Computed values

In2O3:Se (Ia-3, [Se] = 9.5×10²⁰ cm⁻³, 2.08% of O sites) (neutral dopants in a periodic supercell, undoped r2SCAN lattice parameters, without SOC) was studied in TASK on r2SCAN geometries (remark: not checked against measurements), where its calculated mean energy of the lowest impurity band in the gap (above the valence band edge) equals 0.24 eV, its calculated bottom of the lowest impurity band in the gap (above the valence band edge) equals 0.21 eV, its calculated top of the lowest impurity band in the gap (above the valence band edge) equals 0.26 eV, its filling of the lowest impurity band in the gap equals 100 %, its share on Se of the lowest impurity band in the gap equals 26 % and its share on Se's neighbors of the lowest impurity band in the gap equals 8 %.